First-principles data

[r2SCAN] Rh in Fm-3m, decohesion at a (111) layer of lead atoms substituting for rhodium, Pb areal density 4.0 nm⁻², i.e. 1 per 4 in-plane primitive cells, uncharged cell, interlayer spacing 2.19 Å at the cut (remark: not checked against measurements; r2SCAN probably overstates the clean faces' magnetism): relaxed W_sep (total for the two surfaces) = 3.09 J/m²
[PBEsol ΔSCF on r2SCAN+rVV10 geometries] clean Ir(111) surface, C atom (in C2H6N; bonded to 3 H and N; one of 2 alike) of reacted ZrCp(NMe2)3 (split into C9H17N2Zr (on Ir) and C2H6N (on Ir)), surface coverage 0.98 nm⁻² (remark: not checked against measurements; other products may be lower): C 1s binding energy plus the adsorbate-free surface's work function, minus the 1s binding energy of C bonded to 3 H and N in gas-phase ZrCp(NMe2)3 = -0.11 eV
[HSE06] hexagonal GaN, F–B complex (F_i–B_Ga), charge 0, spin 1/2, about Cs symmetry, nucleus: Ga with 4 N at 1.90 to 1.96 Å, 4.41 Å from the atom with the most spin, mean of 2 alike (remark: the isotropic part lacks core polarization): isotropic hyperfine parameter a(⁶⁹Ga) = 21.8 MHz, ⁶⁹Ga anisotropic hyperfine parameter b (A∥ = a + 2b) = 3.28 MHz
[PBEsol ΔSCF on r2SCAN+rVV10 geometries] amorphous Si3N4 with 4.3 F and 4.3 NH per nm², Hf atom (bonded to 4 Cl, and to N of the surface) of intact adsorbed HfCl4, coverage 0.86 per nm² (remark: its lab check passed, but had no case like this; one small patch, and a learned potential made the glass; the surface is metastable, as it has a lower form; its calibration, in a metal, may not carry over; less sure for a transition metal in a compound): Hf 4f7/2 binding energy (referenced to the vacuum level of the adsorbate-free surface, calibrated to one measured line) = 21.89 eV
[r2SCAN+rVV10 on rescaled rev-vdW-DF2 geometries] Ir substituting for one Rh atom at a depth of 2.3 Å in Al/Rh-terminated RhAl(110) (remark: the same calculation in rev-vdW-DF2 missed its lab check on pure metals): formation energy of substitutional Ir on the Rh site (referenced to the elemental solids) = 0.24 eV
[PBEsol ΔSCF on HSE06 geometries] SiO2/Si3N4 stack, Si atom (bonded to 2 O at 1.65 to 1.66 Å and 2 N at 1.70 to 1.71 Å; 1.6 Å from the defect's centre; 1.3 Å into the amorphous Si3N4 from the interface) at an O vacancy (charge +2; 0.2 Å into the amorphous SiO2 from the interface) in a stack (remark: atoms' shifts narrowly missed their lab check; one small model of the interface; the defect has rebonded away from its first site; the frozen core made Si's shifts 12% too large in test molecules): screening part of the defect-induced Si 2p core-level shift (same atom, with vs. without the defect) = -0.10 eV
[r2SCAN] NbAs in I41md, free-standing (001) nanofilm (thickness 2.95 nm), 20 atomic layers thick, inequivalent surfaces, Nb-terminated top covered by an ordered fluorine overlayer at 8.3 atoms nm⁻²: density of states at the Fermi energy per conductor atom = 0.241 states/(eV atom)
[r2SCAN molecular dynamics] surface obtained by adding 1.2 Br atoms per nm² to bare Al(111), recoil ejection of Br from the surface, outermost Br atom with 1 Br-Al bond to the surface, 3.66 eV recoil along the outward surface normal, 0.83 nm² cell, 0 K, single trajectory: ΔE_pot at 17.5 fs = 0.50 eV, ΔE_pot at 38.52 fs = 1.16 eV, ΔE_pot at 61.86 fs = 1.62 eV, ΔE_pot at 94.65 fs = 1.90 eV, ΔE_pot at 147.63 fs = 2.47 eV, ΔE_pot at 178.79 fs = 2.80 eV
[r2SCAN+rVV10] substrate-free HfO2 film 8 cation layers thick, cut parallel to the (112) plane of the tetragonal P42/nmc crystal, top and bottom surfaces each with 1 NH3 added per 36 Å², Miller indices of the 3.6 × 3.6 × 5.2 Å cell (remark: not checked against measurements; it may have no barrier to the lower form; sensitive to the arrangement of H; only metastable): mean bond length in cation plane 1 from the higher-E_vac surface = 2.088 Å, mean bond length in cation plane 2 from the higher-E_vac surface = 2.103 Å, mean bond length in cation plane 3 from the higher-E_vac surface = 2.162 Å, mean bond length in cation plane 4 from the higher-E_vac surface = 2.116 Å, mean bond length in cation plane 5 from the higher-E_vac surface = 2.129 Å, mean bond length in cation plane 6 from the higher-E_vac surface = 2.143 Å
[PBE0-D3(BJ) on r2SCAN+rVV10 geometries] amorphous GeO2, reaction Ge-O + NH3 → Ge-NH2 + H-O of one molecule with one Ge-O bond, at one 1.77 Å bond picked as typical, with the attacked Ge bonded to 4 O, and the leaving O to 2 Ge at an angle of 113° to the bond (remark: barely checked against measurements; a learned potential made the glass; other bonds change too; probably about 0.2 eV too low, to judge by coupled cluster on molecules; includes the molecule's move from another atom, where it may react more easily; the attacked bond doesn't fully break): activation energy Ea from the lowest-energy pre-reaction state at the bond = 2.25 eV
[HSE06 on r2SCAN geometries] InAlP2 (P-4m2) with Sn on 12.5% of the Al sites (1.4×10²¹ cm⁻³), ordered alloy, periodic array of neutral dopants, at the undoped r2SCAN lattice, no spin-orbit coupling (remark: not checked against measurements; unreliable, as the coarse k-mesh may polarize the carriers falsely; its carriers are neither clearly free nor bound): magnetic moment per dopant atom = 1 Bohr magnetons, magnetic moment of the tin atom = 0.17 Bohr magnetons, magnetic moment on the nearest neighbors of Sn = 0.31 Bohr magnetons
[HSE06 ΔSCF on r2SCAN+rVV10 geometries] hydroxylated (0001) surface of hexagonal La2O3 with 10.0 OH groups per nm², Cl atom (bonded to La of the surface; accepting 4 H bonds from O; one of 2 alike) of reacted SiH2Cl2 (split into SiH2 (on O) and 2 × Cl (on La)), surface coverage 0.83 nm⁻² (remark: not checked against measurements; one of several forms of this termination; the surface is metastable, as it has a lower form; other products may be lower; a little less sure, as it converged slowly): Cl 2p3/2 XPS chemical shift referenced to the Cl atom bonded to Si in the free SiH2Cl2 molecule = -4.63 eV
[r2SCAN] AlSb (F-43m) with Be on 6.25% of the Al sites (1.1×10²¹ cm⁻³), periodic array of neutral dopants, at the undoped r2SCAN+rVV10 lattice, no spin-orbit coupling (remark: not checked against measurements): VBM position above EF in the charged, jellium-compensated undoped cell with the same hole count = 0.271 eV
[PBEsol] W in Im-3m, ordered alloy formed by replacing 1 out of every 16 W atoms with Ge, W15Ge cell in Pm-3m, no net charge, uniaxial-stress tension in [100], other stress components zero (remark: not checked against measurements; earlier instabilities weren't tested): ideal tensile strength (first maximum of the true stress) = 23.7 GPa, engineering strain at the peak of the tensile stress–strain curve = 12.5 %, solute-induced relative change in the host's ideal strength in tension = -20.4 %
[RPBE//r2SCAN+rVV10] YF3(010) with a single YF3 unit added, reaction Y(acac)2* + F* + Sn(acac)2(g) → Y(acac)3* + SnF(acac)(g) at the added Y atom (originally bonded to 6 F), 1.66 nm^2 surface supercell (remark: not checked against measurements): reaction energy of the ligand uptake step = 0.48 eV
[rev-vdW-DF2] α-quartz SiO2(10-10) with 7.6 vicinal silanols per nm², ordered monolayer of the silanetriol C6H8O3Si (O-H* + R-Si(OH)3 → O-Si(OH)2R* + H2O, R = phenyl), molecular coverage 3.82 nm⁻², 2 per periodic cell (remark: this kind of calculation missed its lab check; the silanes aren't cross-linked): ML thickness (top atom of uncoated substrate to top atom of film, leaving out H) = 5.6 Å
[PBEsol] an SnS-type monolayer of SnSiSSe (Si and S above, Sn and Se below), uniform polarization reversal at fixed lattice (remark: not checked against measurements; the gap closes away from the polar form, so it's sensitive to the k-mesh): switching energy barrier = 543.18 meV per 4-atom cell
[DD-PBE0 on HSE06 geometries] rutile TiO2, Os at the Ti position (OsTi), charge 0, S = 1, approximately D2h symmetry: integrated spin density summed over all O sites = 0.53 electrons, integrated spin density summed over all Os sites = 1.37 electrons, integrated spin density summed over all Ti sites = 0.10 electrons
[BEEF-vdW on rescaled rev-vdW-DF2 geometries] C diffusion into the Sc-terminated ScSi(010) surface, in the c < a < b setting, C at 1.7 atoms/nm², going from its most stable surface site to its most stable site up to 2.15 Å beneath the surface (remark: not checked against measurements; run without spin, though it may be magnetic): Ea (overall, without ZPE) = 0.74 eV
[transition-state theory on HSE06-D3(BJ) on r2SCAN+rVV10 geometries] one Se atom on free-standing h-BN monolayer with a four-atom pore (one N plus its three neighbours removed) lined by 6 substitutional O (remark: not checked against measurements; the atom probably desorbs more easily than it passes; rough, by a factor of ten or more; no tunnelling): lg(k_cross/s⁻¹) for the barrier through the sheet (from the landing site, 25 °C) = -12.7, lg(k_cross/s⁻¹) for the barrier through the sheet (from the landing site, 400 °C) = 0.6
[BEEF-vdW on rescaled rev-vdW-DF2 geometries] one hydrogen atom incorporated on the silicon sublattice in the outermost plane of the silicon-terminated (021) face of ZrSi2, axes c < a < b, H sits at the side of the vacancy, whose formation is included (remark: the same calculation in rev-vdW-DF2 missed its lab check on pure metals): E_f(H_Si) with μ_H = ½ E(H2, g) and μ_Si from bulk Si = 0.00 eV, impurity segregation energy, E(this site) − E(same site type 5.6 Å deep) = -1.71 eV
[r2SCAN on r2SCAN+rVV10 geometries] bare (010) β-Ga2O3, F atom (bonded to Ga of the surface) of reacted MoF6 (split into F4Mo (on Ga and O) and 2 × F (on Ga)), surface coverage 0.73 nm⁻² (remark: the surface is metastable, as it has a lower form; other products may be lower): initial-state Bader charge of F (no core hole) = -0.74 e, Bader charge of F with the core hole (hole charge included) = 0.02 e, core-hole-induced increase in the adsorbate's Bader electron count (overestimates CT) = 0.22
[r2SCAN with HSE06 band edges] MgZnO2 in Pmc21, interstitial Si, an ordered alloy (remark: a lower state may be missing; a further charge may be stable): highest stable charge state = 4 e, minimum stable charge state = 1 e
[RPBE//r2SCAN+rVV10] Ta(110) clean surface, reaction OMe* + H* → MeOH (ligand's removal by adsorbed hydrogen; following MeOH → OMe* + H*), periodic surface cell, 1.23 nm² (remark: not checked against measurements): net reaction energy to the desorbed, separated products = 2.46 eV, ΔEr to the adsorbed product state, prior to desorption = 2.21 eV, E_des (product) = 0.25 eV
[RPBE] diffusion of the pair of substitutional Cl and a vacancy on Al sites along the Σ5 (310)[001] symmetric tilt grain boundary in CsCl-type NiAl (remark: not checked against measurements; a lower path may exist): migration barrier along [001] = 1.18 eV
[HSE06] zincblende GaSb, Cr at the Ga position (CrGa), μ_tot(q = 0) = 3 μB, μ_tot(q = -1) = 4 μB (remark: may be a broken-symmetry spin state): generalized coordinate change ΔQ, charge states 0/-1 = 3.58 amu^½ Å, maximum ionic displacement between the 0 and -1 charge states = 0.13 Å
[ωB97M-V//ωB97X-D3(BJ)] product complex of the gas-phase ligand exchange Rh(acac)(cod) + AlCl3 → Rh(cod)Cl + Al(acac)Cl2, singlet; acac: acetylacetonate, cod: 1,5-cyclooctadiene (remark: not checked against measurements): 298 K enthalpy referenced to the isolated reactants = -199.0 kJ mol⁻¹
[HSE06] near-interface oxygen vacancy in the Al2O3/In-terminated InP(001) stack, 0.7 Å into the amorphous Al2O3 from interface 2, the lower cation-terminated (001) face of InP against Al2O3, at a site bonded to 2 Al + 1 In (remark: one site in one model; a metastable level; a lower structure may be missing; this method missed its lab check; includes rebonding): offset ΔQ of the potential energy minima in the configuration coordinate diagram, +2/+1 = 11.5 amu^½ Å
[r2SCAN] substitutional C on the Si site near the interface of SiO2 on the polar faces of 4H-SiC, model 3, site bound to 4 C in 4H-SiC, 1.6 Å from interface 2, where its (000-1) carbon face meets SiO2 (remark: one site in one model; one charge is only metastable; the same calculation in HSE06 missed its lab check): ε(+2/+1) − E_VBM, 4H-SiC = -0.26 eV, ε(+2/0) − E_VBM, 4H-SiC = -0.14 eV, ε(+1/0) − E_VBM, 4H-SiC = -0.02 eV, ε(0/-1) − E_VBM, 4H-SiC = 3.09 eV
[rev-vdW-DF2] single C-for-S substitution in a freestanding 2H-MoS2 monolayer strained in plane to εxx = εyy = +4% (remark: not checked against measurements): formation energy when neutral (from graphite and α-S) = 3.71 eV
[HSE06//r2SCAN+rVV10] bixbyite Y2O3(111), initially bare, in which S has replaced 9.3 O nm⁻², 1.94 nm^2 surface supercell (remark: a rebuilt layer, which a real surface needn't reach): highest occupied state of the slab's upper half relative to the vacuum level = -6.51 eV, vacuum-referenced CBM projected on the upper half of the slab = -3.00 eV
[RPBE on r2SCAN geometries] TaN in P-62m, Si at the Ta position (SiTa), lowest-energy inequivalent site (remark: not checked against measurements; may not be converged with the cell's size): solution energy of Si relative to bulk Si and bulk Ta = 2.63 eV